With LAK on r2SCAN geometries, we obtain for an In atom (neighbours O at 2.06, 2.09, 2.17, 2.17 and 2.23 Å; nearest metal In at 3.09 Å; 2.61 Å from the defect) at an O vacancy (charge +2; the missing O was bonded to 3 In and 1 Ga; nearest metals In at 2.4 Å, In at 2.4 Å, Ga at 2.5 Å, In at 2.6 Å and Ga at 3.1 Å) in amorphous In-Ga oxide (In:Ga = 1:1) (remark: such values missed their lab check, which had only other elements; a learned potential made the glass; includes a lasting rearrangement of the glass) a ¹¹⁵In quadrupolar coupling constant C_Q of 277 MHz and an asymmetry η_Q of the quadrupole coupling tensor of 0.80.

With HSE06 on r2SCAN geometries, we obtain for an In atom (with a share of the trapped electrons; neighbours O at 2.06, 2.06, 2.15 and 2.41 Å; nearest metal In at 2.83 Å; 4.22 Å from the defect) at interstitial H (charge -1; as a hydroxyl; nearest metals In at 2.6 Å, In at 3.0 Å, In at 3.0 Å, In at 3.3 Å and In at 3.3 Å) in amorphous In-Zn-O with In:Zn = 5:1 (remark: such values missed their lab check, which had only other elements; a learned potential made the glass; the structure isn't a minimum in HSE06; it may ionize in a larger cell; metals trap two of the electrons, and in HSE06 such forms are almost never as stable as charge +1; includes a lasting rearrangement of the glass) a ¹¹⁵In quadrupolar coupling constant C_Q of 215 MHz and an asymmetry η_Q of the quadrupole coupling tensor of 0.51.

Calculations on an In atom (bonded to 6 O; 2.26 Å from the defect) at an O vacancy (charge +2; the missing O was bonded to 3 In; nearest metals In at 2.2 Å, In at 2.3 Å, In at 2.4 Å, In at 3.1 Å and In at 3.2 Å) in amorphous In2O3 (a-In2O3) with HSE06 on r2SCAN geometries (remark: such values missed their lab check, which had only other elements; a learned potential made the glass) yield a ¹¹⁵In quadrupolar coupling constant C_Q of 198 MHz.

With LAK on r2SCAN geometries, we obtain for an In atom (bonded to 6 O; to 7 O without the defect; 2.44 Å from the defect) at an O vacancy (charge +2; the missing O was bonded to 3 In and 1 Zn; nearest metals In at 2.2 Å, In at 2.4 Å, In at 2.4 Å, Zn at 2.9 Å and Ga at 3.5 Å) in amorphous In-Ga-Zn-O (In:Ga:Zn = 2:1:1) (remark: such values missed their lab check, which had only other elements; a learned potential made the glass; includes a lasting rearrangement of the glass) a ¹¹⁵In quadrupolar coupling constant C_Q of -175 MHz.